crystal & case & functional & remark & log₁₀ of the net reaction rate per surface site (s⁻¹) at 150 °C, side reactions ignored & log₁₀ of the net reaction rate per surface site (s⁻¹) at 250 °C, side reactions ignored & log₁₀ of the net reaction rate per surface site (s⁻¹) at 350 °C, side reactions ignored \\
\hline
pristine TiN(100) & reaction [C2H5O]* + Ru(chd)(CO)3 → [C2H5O]Ru(chd)(CO)2* + CO (Ru(chd)(CO)3 = tricarbonyl(1,3-cyclohexadiene)ruthenium) at a full inhibitor layer of ethanol (bound by EtOH → C2H5O* + ½ H2; 6.7 per nm²), surface cell area 1.78 nm², p = 10 Pa & transition-state theory on r²SCAN+rVV10 & not checked against measurements; from a constrained structure, not a true saddle; its electronic state is in doubt; the final products' energy is unknown; with estimated vibrations & -62.6 & -51.0 & -43.1 \\
clean (110) facet of W & reaction [C4H7O]* + Mo(cht)(CO)3 → [C4H7O]Mo(cht)(CO)2* + CO (Mo(cht)(CO)3 = tricarbonyl(cycloheptatriene)molybdenum) at a full inhibitor layer of butanal (bound by butanal → C4H7O* + ½ H2; 4.0 per nm²), less one molecule per cell,, surface cell area 1.48 nm², p = 10 Pa & transition-state theory on r²SCAN+rVV10 & not checked against measurements; a spectator ligand has slipped on or left its metal; an unconfirmed saddle; the separated products may be too high; with estimated vibrations & -12.7 & -7.8 & -4.4 \\